At the r2SCAN level, Cd2TiO4 [P4322] shows a formation energy per atom of -2.2 eV atom⁻¹.